Calculated properties

We ran SevenNet-l3i5+D3(BJ) (machine-learned potential) on ScZnInO4 (space group R3m, No. 160) and found that its heat of formation is -2.2 eV per atom.

When TaPbSe2(11-20) (space group P-6m2, No. 187) (t_film = 5.2 Å) is calculated with GGA-PBE, the nearest-neighbor distance averaged over all atoms is 2.675 Å, the slab thickness d between the centres of the outermost atoms is 3.889 Å and the shortest interatomic distance d_min is 2.502 Å.

We ran GGA-PBE on HfZrTiN3(010) (space group Imm2, No. 44) (t_film = 9.0 Å) and found that its DOS near E_F (about ±0.2 eV) is 0.480 states/eV per atom.

When a neutral F monovacancy (V_F) in alpha-AlF3 (space group R-3c, No. 167) (32 atoms per supercell) is calculated with GGA-PBE, the calculated largest gap near E_F is 4.868 eV and the calculated highest occupied to lowest unoccupied eigenvalue gap is 1.191 eV. In the lab, undoped AlF3 (R-3c) shows a band gap of 11.0 eV (approximate value).

We ran MACE-MPA-0+D3(BJ) (machine-learned potential) on an ultrathin sheet of 3R-MoSSe (N = 4 layers) and found that its cleavage energy E_cl is 0.6 J/m².

When a neutral C monovacancy (V_C) (next to 5 Hf and 1 Ti) in TiHf2C2N (space group I4mm, No. 107) (30 atoms per supercell) is calculated with RPBE, the DOS near E_F (about ±0.4 eV) is 0.251 states/eV per atom.

When a neutral Cd vacancy in CdMgTe2 (space group P3m1) (36-atom cell, from the pure elements) is calculated with GGA-PBEsol, the formation energy E_f is 2.8 eV.

We ran r²SCAN on substitutional Ni on the Ir site (Ni_Ir) in A15 V3Ir (with 12.5% nickel) and found that its lattice parameter along the a axis is 4.749 Å, its average distance from the impurity site to the 12 nearest atoms is 2.638 Å and its ΔV_atom/V_atom is -0.791 %.

We ran PBEsol+D3(BJ) on Zn3HgCd4Te8 (space group C2, No. 5) and found that its average electron effective mass is 0.06 mₑ.

We ran LDA on a sheet of Hg3B2O6 (space group R-3c) (1 layer) and found that its ionisation energy is 6.7 eV.

When MoCo(101) (space group P4/mmm, No. 123) (t_film = 17.0 Å) is calculated with r²SCAN (remark: doubtful: it includes the strain energy of another functional's geometry), the surface energy is 2.8 J/m².

We ran LAK on Th2S3-type Ti2O3 (space group Pnma) and found that its calculated lowest direct bandgap is 0.425 eV.

We ran GGA-PBE on the (10-11) surface of BaAg2S2 (space group P-3m1) (13.5 Å film) and found that its nearest-neighbor distance averaged over all atoms is 2.649 Å, its slab thickness d between the centres of the outermost atoms is 13.48 Å and its shortest interatomic distance d_min is 2.347 Å.

We ran GGA-PBE on an ultrathin sheet of PtS2 and found that its ionisation energy is 6.4 eV.

When Hf2Ti2C3N(11-20) (space group R-3m, No. 166) (t_film = 4.7 Å) is calculated with LDA, the calculated band gap is 0.0 eV.

When MgS2(11-20) (space group R-3m, No. 166) (t_film = 21.9 Å) is calculated with HSE06, the electron affinity χ is 3.6 eV.

When WPb2 (space group P6222, No. 180) is calculated with AM05 (remark: doubtful: it includes the strain energy of another functional's geometry), the heat of formation is 1.1 eV per atom.

We ran RPBE on neutral interstitial Al (Al_i) in GaAl4As3Sb2 (space group Cm, No. 8) (30-atom supercell, elemental reference states) (remark: doubtful: it includes the strain energy of another functional's geometry) and found that its formation energy E_f is 3.0 eV.

We ran HSE06 on HfTiCo2Sb2(11-20) (space group R3m, No. 160) (t_film = 4.2 Å) (remark: doubtful: the step to a band edge, which was taken from another method's bands, may not hold here) and found that its ionisation energy is 4.4 eV.

When a neutral H interstitial in α-cristobalite SiO2 (space group P41212) (24-atom cell) is calculated with GGA-PBE, the total magnetization of the cell is 1 Bohr magnetons and the maximum atom-resolved spin moment is 0.262 Bohr magnetons.

When Ag2GeS3(010) (space group Cmc21, No. 36) (t_film = 6.9 Å) is calculated with GGA-PBE, the ionisation energy is 5.8 eV.

When a sheet of Hf3TeSe2S3 is calculated with MACE-MPA-0 (machine-learned potential), the heat of formation is -1.4 eV per atom.

When the (010) surface of NaLiTi2O4 (space group C2/m) (7.3 Å film) is calculated with MACE-MPA-0 (machine-learned potential), the surface energy is 1.0 J/m².

We ran PBE0@PBE on alpha-Ga2O3(0001) (space group R-3c, No. 167) (t_film = 9.1 Å) and found that its electron affinity χ is 3.5 eV. Measurements on Ga2O3 (C2/m) find an electron affinity of 4 eV (approximate).